Calculated properties

Al₂InP₂Sb (space group Imm2); MN15-L; directional harmonic mean hole mass ⟨1/mh*⟩⁻¹: 0.372 m0